DFT results

Within r2SCAN, a substitutional Si impurity at the B site (Si_B) in BN (F-43m) (charge +1, atom: B with 4 N at 1.54 to 1.57 Å, 2.6 Å from the defect) is found to have a QTAIM atomic charge of B in the ground state of 2.20 e and a Bader charge difference Δq of B (defective minus pristine crystal) of 0.01 e.